Computed values

GaGeVO₆ [C2] was studied in r²SCAN, where its calculated energy band gap equals 3.59 eV.
Within r²SCAN, SrYHg2 [Fm-3m] is found to have an E_f of -0.53 eV/atom.
Within r²SCAN, AlLaSr₂O₅ [Ima2] is found to have an atomic volume of 14.4 Å3/atom.
Al₆SrSi₄ [R3̄c] was studied in PBEsol, where its atomic volume equals 18.1 Å3/atom.